DFT results

## YScRuAg (space group P4mm)
PBEsol results
lowest optical phonon at the zone centre (negative if imaginary): 96.06 cm⁻¹

## Nb4WGe3 (space group I4/mcm)
PBEsol results
lowest optical phonon at the zone centre (negative if imaginary): 89.21 cm⁻¹

## ordered Ga$_{0.2}$Al$_{0.8}$As$_{0.6}$Sb$_{0.4}$ (space group No. 119)
PET-MAD-S 1.6 (machine-learned potential) results
lowest optical phonon at the zone centre (negative if imaginary): 56.25 cm⁻¹

## La$_{8}$CuSn$_{2}$ (space group No. 2)
r2SCAN results
lowest optical phonon at the zone centre (negative if imaginary): 20.71 cm⁻¹

## Cs$_{2}$TaBr$_{6}$ (space group No. 225)
PBEsol results
lowest optical phonon at the zone centre (negative if imaginary): 39.45 cm⁻¹

## Ti$_{5}$Ru$_{4}$Zn (space group No. 123)
PBEsol results
lowest optical phonon at the zone centre (negative if imaginary): 71.43 cm⁻¹

## Sb$_{5}$Se$_{8}$ (space group No. 216)
PBEsol results
lowest optical phonon at the zone centre (negative if imaginary): 35.82 cm⁻¹

## Sc$_{3}$NiGa$_{3}$Ge$_{2}$ (space group No. 189)
SevenNet-0 (machine-learned potential) results
lowest optical phonon at the zone centre (negative if imaginary): 78.30 cm⁻¹

## ScPt$_{3}$Al$_{2}$ (space group No. 194)
PBEsol results
lowest optical phonon at the zone centre (negative if imaginary): 48.71 cm⁻¹

## AgCd$_{2}$AlS$_{4}$ (space group No. 121)
PBEsol results
lowest optical phonon at the zone centre (negative if imaginary): 42.54 cm⁻¹

## BaRuP (space group No. 129)
PET-MAD-S 1.6 (machine-learned potential) results
lowest optical phonon at the zone centre (negative if imaginary): 61.08 cm⁻¹

## CaIrCoSi$_{2}$ (space group No. 119)
r2SCAN results
lowest optical phonon at the zone centre (negative if imaginary): 179.9 cm⁻¹

## Ta3NbC2N2 (space group P-6m2)
PET-OMat-S (machine-learned potential) results
lowest optical phonon at the zone centre (negative if imaginary): 82.10 cm⁻¹

## PtAg$_{2}$Cu$_{3}$ (space group No. 160)
PBEsol results
lowest optical phonon at the zone centre (negative if imaginary): 40.30 cm⁻¹

## ordered Cd$_{0.8}$Hg$_{0.2}$S$_{0.2}$Se$_{0.8}$ (space group No. 44)
Stillinger-Weber (force field) results
lowest optical phonon at the zone centre (negative if imaginary): 48.36 cm⁻¹

## La$_{3}$IrNi$_{2}$Zn$_{3}$ (space group No. 189)
SevenNet-0 (machine-learned potential) results
lowest optical phonon at the zone centre (negative if imaginary): 60.06 cm⁻¹